Q: What does HSE06 on r²SCAN geometries give for an In atom (neighbours O at 2.10, 2.17, 2.21, 2.30 and 2.57 Å; nearest metal Zn at 3.05 Å; 1.95 Å from the defect) with the most spin in its sphere at an O vacancy holding one H (charge 0; as H on metal; the missing O was bonded to 2 In and 1 Zn; nearest metals In at 2.0 Å, In at 2.0 Å, Zn at 2.2 Å, Ga at 2.9 Å and Ga at 3.0 Å) in amorphous InGaZnO4 (remark: a learned potential made the glass; it may ionize in a larger cell; this form is never the stable one in HSE06)?
A: The s-like net spin within the atom's PAW radius is 0.095 electrons, the α minus β p-electron population in the atom's PAW sphere is 0.056 electrons and the spin-up minus spin-down d occupation in the atom's PAW sphere is 0.011 electrons.